{"compound": "GaAgRbF5", "space_group": "No. 47", "system": "keeping the RbKGaF5 lattice", "method": "DFT-PBEsol", "remark": "without LO-TO splitting", "top optical phonon [cm⁻¹]": 500}
{"compound": "CuRu2NbHf2", "space_group": "No. 99", "method": "PET-OMat-S (machine-learned potential)", "lowest optical phonon at the zone centre (negative if imaginary) [cm⁻¹]": 72.19}